formula & case & theory & remark & transition-state energy (relative to the separated reactants) [eV] & activation barrier (from the adsorbed state) [eV] & shift of the transition-state energy by the inhibitor (inhibited less uninhibited surface, each at its best site) [eV] \\
\hline
pristine Cu(111) & reaction Hf(NEtMe)4 → C12H31HfN4* + H* (by C-H scission; Hf(NEtMe)4 = tetrakis(ethylmethylamido)hafnium) at a full inhibitor layer of acetic acid (bound by AcOH → C2H3O2* + ½ H2; 6.7 per nm²), less one molecule per cell,, 1.48 nm² periodic slab model & rev-vdW-DF2//r2SCAN+rVV10 & not checked against measurements; an unconfirmed saddle; the inhibitors move aside, over an unknown barrier & 0.95 & 1.57 & 1.71 \\